Computed values

| Compound | Space group | Case | Method | Atomic magnetic moment of gold [Bohr magnetons] |
|---|---|---|---|---|
| Ni | Fm-3m | solute Au on the (111) surface, unreconstructed, with the B step (close-packed, with a triangular microfacet), on the vicinal (332) surface with terraces 11.3 Å wide, one Au per 7.3 Å of step, with Au attached to the step as an adatom | r2SCAN+rVV10 on rescaled PBEsol geometries | 0.0 |